r2SCAN+rVV10 predicts that an m-HfO2 (110) slab in vacuum (P21/c, 8 cation layers) (ε∥ = -3% (biaxial), no surface passivation) (remark: not checked against measurements) has a cation-plane spacing d(1–2), numbered from the outermost plane, mean of top and bottom of 1.341 angstrom, a cation-plane spacing d(2–3), numbered from the outermost plane, mean of top and bottom of 2.240 angstrom, a cation-plane spacing d(3–4), numbered from the outermost plane, mean of top and bottom of 1.504 angstrom and a cation-plane spacing d(4–5), numbered from the outermost plane, mean of top and bottom of 2.145 angstrom.

r2SCAN+rVV10 gives a freestanding (110)-oriented ZrO2 thin film 8 cation layers thick, cut from the ferroelectric orthorhombic Pca2_1 phase (polar c direction, ε∥ = +3% (biaxial), both faces bare) (remark: not checked against measurements) a cation-plane spacing d(1–2), numbered from the outermost plane, mean of top and bottom of 1.229 angstrom, a cation-plane spacing d(2–3), numbered from the outermost plane, mean of top and bottom of 2.240 angstrom, a cation-plane spacing d(3–4), numbered from the outermost plane, mean of top and bottom of 1.434 angstrom and a cation-plane spacing d(4–5), numbered from the outermost plane, mean of top and bottom of 2.134 angstrom.

r2SCAN+rVV10 gives a freestanding (111)-oriented Hf0.5Zr0.5O2 thin film 5 cation layers thick, cut from the ferroelectric orthorhombic Pca2_1 phase (polar direction c, Hf/Zr/Hf/Zr plane sequence, per 45 Å² cell the positive face gains 2 F⁻ and the negative face has as many O replaced with F) (remark: not checked against measurements; it may have no barrier to the lower form; only metastable) an interlayer spacing between cation layers 1 and 2 (numbered from the positively polarized surface) of 2.928 angstrom, an interlayer spacing between cation layers 2 and 3 (numbered from the positively polarized surface) of 2.873 angstrom, an interlayer spacing between cation layers 3 and 4 (numbered from the positively polarized surface) of 2.900 angstrom and an interlayer spacing between cation layers 4 and 5 (numbered from the positively polarized surface) of 3.003 angstrom.